We ran r2SCAN on substitutional Mo on the Al sublattice at the Σ9 (221)/[1-10] STGB in CsCl-type NiAl (solute swapped for an Al atom 2.7 Å from the plane of the boundary, one per 0.74 nm² of boundary area) (remark: not checked against measurements) and found that its segregation energy from a substitutional site in bulk NiAl (negative if bound) is -0.69 eV.